DFT results

Ga2Au3Sr2 [Cmcm] was studied in r2SCAN, where its B_0 equals 64 GPa.